Simulation summary

Ti2W2CoAl7 (space group Imm2) by GGA-PBEsol -> density of states within about 0.4 eV of the Fermi energy 0.726 states/eV per atom
C18H12CuS12 (space group P-1) by r²SCAN+SOC -> density of states within about 0.4 eV of the Fermi energy 0.135 states/eV per atom
Ti2RhNi8 intermetallic (space group C2/m), lattice fixed to that of V2RhNi8 by GGA-PBEsol -> density of states within about 0.4 eV of the Fermi energy 1.114 states/eV per atom
MnGe (space group P6/mmm), no spin by AM05 -> density of states within about 0.4 eV of the Fermi energy 1.503 states/eV per atom
UAuSb2 (space group P4/nmm), +2% biaxial strain in the (001) plane by HSEsol -> density of states within about 0.4 eV of the Fermi energy 0.466 states/eV per atom
Nb3Mo13 (space group Amm2) by r²SCAN+D3(BJ) -> density of states within about 0.4 eV of the Fermi energy 0.521 states/eV per atom
Ca2AgSbS4 (space group Imma), Imma order with 62% unlike pairs by revTPSS -> density of states within about 0.4 eV of the Fermi energy 0.310 states/eV per atom
Y9Al3SO2 (space group P-3m1) by HSE -> density of states within about 0.4 eV of the Fermi energy 0.541 states/eV per atom
neptunium nickel germanide NpNi2Ge2 (space group P4/mmm) by PBEsol+SOC (remark: doubtful: the result may owe much to the strain of another method's geometry) -> density of states within about 0.4 eV of the Fermi energy 1.572 states/eV per atom
Ti4RuNiAl6 intermetallic (space group Imm2) by HISS -> density of states within about 0.4 eV of the Fermi energy 0.430 states/eV per atom
Bi2SbSe4 (space group Imma) by MS-PBEl -> density of states within about 0.4 eV of the Fermi energy 0.342 states/eV per atom
tantalum titanium silicide TaTiSi4 (space group P2/c) by r²SCAN -> density of states within about 0.4 eV of the Fermi energy 0.270 states/eV per atom